Simulation summary

BLYP run on SrCaPtZn [#216] finished: energy of formation = -0.70 eV/atom
DFT (PBEsol) run on Rb2Li2SnO4 [#12] finished: energy of formation = -1.72 eV/atom
revTPSS run on Ca6ZrSe8 [#225] (remark: doubtful: it includes the strain energy of another functional's geometry) finished: energy of formation = -1.99 eV/atom
DFT (r2SCAN) run on CrAl [#63] (remark: doubtful) finished: energy of formation = 0.19 eV/atom
PET-OMAD-S (machine-learned potential) run on Ca2SnS3 [#71] finished: energy of formation = -1.62 eV/atom
MS0 run on ScTiB4 [#71] (remark: doubtful: it includes the strain energy of another functional's geometry) finished: energy of formation = -0.91 eV/atom
DFT (PBEsol) run on BeHgZn3S5 [#160] finished: energy of formation = -0.70 eV/atom
DFT (LDA) run on BaCa2ZnO4 [#65] finished: energy of formation = -2.75 eV/atom
PET-OMAD-S (machine-learned potential) run on SrSnS2 [#8] finished: energy of formation = -1.35 eV/atom
PET-OMAD-S (machine-learned potential) run on CuMg2GaS4 [#82] finished: energy of formation = -1.00 eV/atom
RPA@r²SCAN run on YScTa [I4mm] (remark: doubtful: it includes the strain energy of another functional's geometry) finished: energy of formation = 0.28 eV/atom
AM05 run on Mn2Bi [#129] (remark: not the ground state) finished: energy of formation = 0.40 eV/atom
hybrid DFT (HSE06) run on Ta2Mn2Ir3Rh [#69] (remark: doubtful: it relaxed to a cell whose proportions differ from the given one's by over 8%) finished: energy of formation = -0.64 eV/atom
r²SCAN+D3(BJ)-ATM run on Hf2H4SeS3 [#8] finished: energy of formation = -1.06 eV/atom
PET-OMat-S (machine-learned potential) run on CuPt [#129] finished: energy of formation = -0.10 eV/atom
r²SCAN+SOC run on InGaB2As3Sb [#8] (remark: doubtful: it includes the strain energy of another functional's geometry) finished: energy of formation = 0.04 eV/atom
DFT (PBEsol) run on RuCu [I41/amd] finished: energy of formation = 0.25 eV/atom
hybrid DFT (HSE06) run on ordered In0.5Ga0.5BSb2 [#38] (remark: doubtful: it includes the strain energy of another functional's geometry) finished: energy of formation = 0.28 eV/atom
DFT (r2SCAN) run on SrIn2S2Se2 [Cccm] finished: energy of formation = -1.25 eV/atom
rev-vdW-DF2 run on ordered SbSi0.75Ge0.25S [#121] (remark: doubtful: it includes the strain energy of another functional's geometry) finished: energy of formation = 0.17 eV/atom
SevenNet-0 (machine-learned potential) run on Ca2HgF6 [#71] finished: energy of formation = -3.06 eV/atom
vdW-DF2 run on V2Ir3Ga [#123] finished: energy of formation = -0.42 eV/atom
DFT (PBEsol) run on Ba2SrAu3O6 [C2/m] finished: energy of formation = -1.41 eV/atom
SevenNet-0 (machine-learned potential) run on As2O2Se [#139] finished: energy of formation = -0.51 eV/atom